{"formula": "Ge2Sb2Se3S2", "sg": "Cm", "xc": "r²SCAN+rVV10", "remark": "doubtful: it includes the strain energy of another functional's geometry", "enthalpy of mixing ΔH_mix from the Cm end members Ge2Sb2Se5 and Ge2Sb2S5 [meV atom⁻¹]": 6.033}